crystal	system	theory	remark	mean CN_eff(Al)	average nearest-neighbor bond length of Al [angstrom]	average q_Bader(Al) [e]	nearest Al–H separation [angstrom]	average change in bond vectors far from the dopants [angstrom]
substrate-free ZrO₂ film 6 cation layers thick, cut parallel to the (1̄11) plane of the monoclinic P21/c crystal	with 2 H2O taken up on each face, doped with 1 Al for Zr and 1 interstitial H per 44 Å² cell, dopants in the middle layers	r²SCAN+rVV10	not checked against measurements	5.7	1.942	2.52	2.25	0.04